{"formula": "Fe2Rh6B", "sg": "Fm-3m", "xc": "PBEsol", "c44 [GPa]": 116.4, "highest spin moment of any atom [Bohr magnetons]": 3.301, "ν_VRH": 0.307, "polycrystalline P-wave velocity [km s⁻¹]": 6.081, "transverse sound velocity vt of the polycrystalline aggregate [km s⁻¹]": 3.209, "elastic-constant Debye temperature TD [K]": 456.2}
{"formula": "ThPbI6", "sg": "P-31c", "xc": "DD-r2SCANH", "calculated largest eigenvalue gap in the neighborhood of the Fermi level [eV]": 3.700, "calculated HOMO-LUMO gap [eV]": 3.700}
{"formula": "WSTe", "sg": "P-6m2", "case": "neutral H interstitial, 24-atom host supercell", "xc": "MGGAC", "remark": "doubtful", "calculated largest eigenvalue gap in the neighborhood of the Fermi level [eV]": 0.504}
{"formula": "CrFe3Sb4", "sg": "P-3m1", "xc": "HSEsol", "density of states N(E) averaged over approximately EF ± 0.2 eV [states/eV per atom]": 0.570, "spin polarization ratio near the Fermi energy [%]": -34.42, "highest spin moment of any atom [Bohr magnetons]": 3.492}
{"formula": "HfPtGe", "sg": "P31m", "xc": "r2SCAN+SOC", "remark": "doubtful: the cell's symmetry or starting geometry may have kept it from a lower structure", "density of states N(E) averaged over approximately EF ± 0.4 eV [states/eV per atom]": 0.355}
{"formula": "FrAsSe3", "sg": "P2_1", "xc": "r2SCAN", "length of lattice vector a [angstrom]": 5.048, "unit-cell parameter b [angstrom]": 8.186, "c lattice constant [angstrom]": 8.887, "crystallographic density Dx [g/cc]": 4.911, "average nearest-neighbor distance ⟨dNN⟩ [angstrom]": 2.586, "angle between the a and c axes of the conventional cell [deg]": 99.92}
{"formula": "TiWO3", "sg": "C2/m", "case": "(100) surface, 10.4 Å film", "xc": "MS0", "density of states N(E) averaged over approximately EF ± 0.2 eV [states/eV per atom]": 0.471}
{"formula": "Sb2S2Te", "sg": "R-3m", "xc": "LDA (VWN)", "hole effective mass (harmonic mean over directions) [m0]": 0.573}